DFT results

When trigonal Sb2Te(0001) grown on orthorhombic Ag2GeS3(010) is calculated with r2SCAN+rVV10 (remark: this method failed a lab check: work of separation), the work of separation is 0.34 J/m².
When tetragonal HfSiS(001) grown on tetragonal Cu2HgSiTe4(103) is calculated with r2SCAN+rVV10 (remark: this method failed a lab check: work of separation), the work of separation is 0.30 J/m².
We ran r2SCAN+rVV10 on tetragonal CdZnTe2(100) [zincblende (110)] grown on cubic La2O3(110) and found that its work of separation is 0.49 J/m², its shortest distance across is 2.19 Å and its interface dipole is 1.77 eV.
When fcc Ag(111) grown on rhombohedral AlF3(01-12) is calculated with r2SCAN+rVV10 (remark: this method failed a lab check: work of separation), the work of separation is 0.36 J/m².
We ran r2SCAN+rVV10 on the Mg(0001)/Sr-terminated SrHfO3(101) (orthorhombic perovskite type) interface (remark: this method failed a lab check: a work of adhesion's change between two substrates) and found that its work of separation is 0.76 J/m², its work of adhesion (at most twice the metal's surface energy) is 0.76 J/m² and its contact angle is 81 degrees.
We ran r2SCAN+rVV10 on monoclinic Hf2Te(001) grown on cubic CoSi2(111) and found that its work of separation is 1.62 J/m², its shortest distance across is 2.62 Å and its contact potential is -1.79 eV.
We ran r2SCAN+rVV10 on 1T-PtTe2(0001) grown on orthorhombic TiSi(210) and found that its work of separation is 0.99 J/m², its shortest distance across is 2.68 Å and its contact potential is 0.03 eV.
When cubic PtAl(110) grown on tetragonal AlGaAs2(100) [zincblende (110)] is calculated with r2SCAN+rVV10 (remark: this method failed a lab check: work of separation), the work of separation is 2.14 J/m².
We ran r2SCAN+rVV10 on cubic LaSn3(110) grown on tetragonal ZnSnP2(110) (remark: this method failed a lab check: work of separation) and found that its work of separation is 1.30 J/m².
We ran r2SCAN+rVV10 on P42/mnm TiO2(100) on P-4m2 AlInP2(001) [zincblende (100)] and found that its work of separation is 0.41 J/m², its shortest distance across is 2.17 Å and its interface dipole is 0.97 eV.
When F-43m BAs(110) on Fd-3m ZnGa2O4(110) is calculated with r2SCAN+rVV10, the work of separation is 1.88 J/m², the shortest distance across is 1.41 Å and the interface dipole is 0.17 eV.
We ran r2SCAN+rVV10 on tetragonal Ti3Ge(110) grown on zinc-blende ZnTe(110) (remark: this method failed a lab check: work of separation) and found that its work of separation is 1.51 J/m².
We ran r2SCAN+rVV10 on rhombohedral ZnSnF6(01-12) grown on CdSb-type ZnAs(001) and found that its work of separation is 0.47 J/m², its shortest distance across is 2.12 Å and its interface dipole is 1.30 eV.
When aragonite-type LaBO3(101) grown on orthorhombic Sr3GeO(010) is calculated with r2SCAN+rVV10, the work of separation is 1.25 J/m², the shortest distance across is 2.24 Å and the interface dipole is -0.14 eV.
We ran r2SCAN+rVV10 on R3m MoS2(0001) on P-4m2 AlInAs2(112) [zincblende (110)] and found that its work of separation is 0.25 J/m², its shortest distance across is 3.31 Å and its interface dipole is 0.13 eV.
We ran r2SCAN+rVV10 on Pn-3m Cu2O(111) on Fm-3m ZrO2(111) and found that its work of separation is 1.46 J/m², its shortest distance across is 1.86 Å and its interface dipole is 0.04 eV.
When rutile RuO2(110) grown on tetragonal Y2BiO2(103) is calculated with r2SCAN+rVV10, the work of separation is 2.24 J/m², the shortest distance across is 2.06 Å and the contact potential is 1.77 eV.
We ran r2SCAN+rVV10 on monoclinic MoO2(010) grown on L12 NbIr3(111) and found that its work of separation is 2.94 J/m², its shortest distance across is 1.94 Å and its contact potential is 0.82 eV.
We ran r2SCAN+rVV10 on orthorhombic MoO3(100) grown on hexagonal CaAgP(10-10) and found that its work of separation is 1.14 J/m², its shortest distance across is 1.64 Å and its interface dipole is 2.75 eV.
When hexagonal Hf(0001) grown on α-Ti3AlC2(0001) is calculated with r2SCAN+rVV10, the work of separation is 4.39 J/m², the shortest distance across is 3.15 Å and the contact potential is -0.07 eV.
We ran r2SCAN+rVV10 on tetragonal CuMnAs(001) grown on A15 Nb3Au(100) and found that its work of separation is 4.05 J/m², its shortest distance across is 2.53 Å and its contact potential is 0.39 eV.
We ran r2SCAN+rVV10 on bcc Cs(110) grown on orthorhombic FeAl3Si2(110) and found that its work of separation is 0.95 J/m², its shortest distance across is 3.57 Å and its contact potential is -2.45 eV.
We ran r2SCAN+rVV10 on monoclinic ScAl3N4(010) [wurtzite (11-20)] grown on orthorhombic Ca2SiO4(010) and found that its work of separation is 1.57 J/m², its shortest distance across is 1.79 Å and its interface dipole is 1.02 eV.
When cubic La2O3(110) grown on orthorhombic InI(001) is calculated with r2SCAN+rVV10, the work of separation is 0.74 J/m², the shortest distance across is 2.14 Å and the interface dipole is -2.12 eV.
We ran r2SCAN+rVV10 on tetragonal CsN3(112) grown on trigonal Er2O2Se(01-11) and found that its work of separation is 0.51 J/m², its shortest distance across is 2.45 Å and its interface dipole is -1.73 eV.
We ran r2SCAN+rVV10 on tetragonal MoO2(001) grown on cubic LiCl(100) (remark: this method failed a lab check: work of separation) and found that its work of separation is 1.31 J/m².
When Fd-3m LuRh2(100) on P2/c GdTaO4(001) is calculated with r2SCAN+rVV10 (remark: this method failed a lab check: work of separation), the work of separation is 2.25 J/m².
We ran r2SCAN+rVV10 on hexagonal NiAs(10-10) grown on cubic GeTe(110) (remark: this method failed a lab check: work of separation) and found that its work of separation is 0.81 J/m².
When hexagonal LaGa2(10-12) grown on cubic Fe3O4(100) is calculated with r2SCAN+rVV10, the work of separation is 2.38 J/m², the shortest distance across is 2.05 Å and the contact potential is -2.19 eV.
When hexagonal Zr5Si3(0001) grown on cubic MgAg(111) is calculated with r2SCAN+rVV10, the work of separation is 3.04 J/m², the shortest distance across is 2.55 Å and the contact potential is -0.99 eV.
We ran r2SCAN+rVV10 on L10 MnPt(110) grown on hexagonal TaB2(0001) and found that its work of separation is 5.01 J/m², its shortest distance across is 2.66 Å and its contact potential is -0.35 eV.
We ran r2SCAN+rVV10 on trigonal Hf2N2S(0001) grown on cubic BP(110) and found that its work of separation is 1.66 J/m², its shortest distance across is 1.52 Å and its interface dipole is -1.15 eV.